Calculated properties

DFT-HSE06 predicts that a silicon-on-hafnium substitution next to a scandium-on-hafnium substitution in orthorhombic hafnium oxide (Pca2$_{1}$, #29) (charge -2, spin 1/2, about C1 symmetry, nucleus: O with 1 Si at 1.68 Å and 2 Hf at 2.17 to 2.22 Å, 1.68 Å from the atom with the most spin) (remark: the electron may be partly the host's own) has a ¹⁷O A$_{iso}$ of -68.5 MHz, an A$_{dip}$(¹⁷O) (A∥ = A$_{iso}$ + 2A_dip) of -10.8 MHz, a Voronoi atomic spin population ρ of 0.067 electrons, a N$_{s}$↑ − N$_{s}$↓ in the atom's PAW sphere of 0.008 electrons and a site-projected net spin of p character (PAW sphere) of 0.048 electrons.
DD-PBE0 on HSE06 geometries gives a hydrogen interstitial next to a titanium-on-gallium substitution in beta-gallium oxide (charge +1, spin 1/2, on the Ga site with 6 O at a mean 2.00 Å, about C1 symmetry, nucleus: O with 2 Ga at 1.83 to 1.93 Å and 1 Ti at 1.99 Å, 1.99 Å from the atom with the most spin) a ¹⁷O A$_{iso}$ of 5.11 MHz, an A$_{dip}$(¹⁷O) (A∥ = A$_{iso}$ + 2A_dip) of -2.49 MHz, an eQV_zz/h at the ¹⁷O nucleus of -3.88 MHz and a Voronoi atomic spin population ρ of 0.020 electrons.